Calculations on trigonal Al2 Pt3 Rh1 Y2 in P3m1 with PET-OMat-S (machine-learned potential) yield a ΔE$_f$ of -1.10 eV atom⁻¹. Calculations on InSbSe3 in P21/m with r2SCAN+D3(BJ) yield a ΔE$_f$ of -0.49 eV atom⁻¹. With revTPSS, we obtain for trigonal Ba1 Ge1 In1 in P3m1 (remark: doubtful: it includes the strain energy of another functional's geometry) a ΔE$_f$ of -0.51 eV atom⁻¹. Calculations on cubic Al1 Cu1 Hf1 Zn1 in F$\bar{4}$3m with MS0 yield a ΔE$_f$ of -0.26 eV atom⁻¹. With DFT (r2SCAN), we obtain for cubic Cu4 Sc1 Zn1 in F$\bar{4}$3m a ΔE$_f$ of -0.23 eV atom⁻¹. With DFT (LDA), we obtain for Ga2Al3O8 in C2/m (remark: doubtful: it includes the strain energy of another functional's geometry) a ΔE$_f$ of -2.80 eV atom⁻¹. With PET-OMat-S (machine-learned potential), we obtain for rhombohedral Be4 Na1 Sb3 in R$\bar{3}$m a ΔE$_f$ of 0.13 eV atom⁻¹. With DFT (LDA), we obtain for tetragonal Ca1 Cl3 Sb1 Sr2 in P4/mmm (remark: doubtful: it includes the strain energy of another functional's geometry) a ΔE$_f$ of -2.02 eV atom⁻¹. Calculations on monoclinic B2 Ga1 In2 N5 in Cm with DFT-PBEsol yield a ΔE$_f$ of -0.29 eV atom⁻¹. With PET-OMat-S (machine-learned potential), we obtain for orthorhombic Al2 As1 P1 in C222 a ΔE$_f$ of -0.55 eV atom⁻¹. With hybrid DFT (HSE06), we obtain for tetragonal Ba1 Sb1 Sc1 in P4/nmm (remark: doubtful: it includes the strain energy of another functional's geometry) a ΔE$_f$ of -0.89 eV atom⁻¹. With SevenNet-l3i5 (machine-learned potential), we obtain for Ba3GaO4F in I4/mcm a ΔE$_f$ of -2.68 eV atom⁻¹. Calculations on orthorhombic Pb3 Se1 Te2 in Immm with DFT-PBEsol yield a ΔE$_f$ of -0.42 eV atom⁻¹. Calculations on cubic Al1 Cl6 In2 Li1 in Fm$\bar{3}$m with hybrid DFT (HSE06) yield a ΔE$_f$ of -1.36 eV atom⁻¹. With DFT (r2SCAN), we obtain for orthorhombic Cu2 La1 Y1 in Amm2 a ΔE$_f$ of -0.18 eV atom⁻¹. With DFT-PBEsol, we obtain for monoclinic F8 Sr1 Y2 in C2/m a ΔE$_f$ of -4.10 eV atom⁻¹. Calculations on tetragonal Cu2 La1 Mg2 in I4/mmm with r2SCAN+SOC yield a ΔE$_f$ of -0.14 eV atom⁻¹. With PBEsol+D3(BJ), we obtain for monoclinic H1 S2 Sb1 in C2/m a ΔE$_f$ of -0.34 eV atom⁻¹. Calculations on CsLiMgS2 in C2/m with DFT-PBEsol yield a ΔE$_f$ of -1.40 eV atom⁻¹. With DFT (LDA), we obtain for trigonal C3 Hf2 Ta1 in P$\bar{3}$m1 a ΔE$_f$ of -0.95 eV atom⁻¹. With hybrid DFT (HSE06), we obtain for tetragonal Ta2 Ti1 W3 in P4/mmm a ΔE$_f$ of 0.01 eV atom⁻¹. Calculations on rhombohedral F6 Ga1 Sc1 in R$\bar{3}$ with RPA@r2SCAN yield a ΔE$_f$ of -3.50 eV atom⁻¹. With DFT (r2SCAN), we obtain for trigonal Ag2 Hg2 La1 Mg1 in P$\bar{3}$m1 a ΔE$_f$ of -0.31 eV atom⁻¹. Calculations on rhombohedral Mo1 O3 W1 in R3c with DFT (r2SCAN) yield a ΔE$_f$ of -1.78 eV atom⁻¹. With DFT (r2SCAN), we obtain for cubic In1 Os2 Ta1 in Fm$\bar{3}$m a ΔE$_f$ of -0.15 eV atom⁻¹. Calculations on hexagonal Fe1 P1 V1 in P6$_3$/mmc with hybrid DFT (HSE06) yield a ΔE$_f$ of -0.13 eV atom⁻¹. Calculations on tetragonal La1 Ni1 Sr2 in P4mm with DFT (LDA) yield a ΔE$_f$ of -0.01 eV atom⁻¹. With DFT (LDA), we obtain for orthorhombic Ir1 Rh1 W2 in Cmmm a ΔE$_f$ of -0.26 eV atom⁻¹. With N12, we obtain for trigonal C3 Si2 Ta1 in P3m1 a ΔE$_f$ of 0.03 eV atom⁻¹. Calculations on orthorhombic Au1 La1 S1 Sr1 Te2 in Cmcm with DFT (r2SCAN) yield a ΔE$_f$ of -1.58 eV atom⁻¹. With DFT-PBEsol, we obtain for tetragonal F4 K2 Nb1 in I4/mmm a ΔE$_f$ of -2.24 eV atom⁻¹. With optB88-vdW, we obtain for Pb2TeI2 in R-3m a ΔE$_f$ of -0.80 eV atom⁻¹.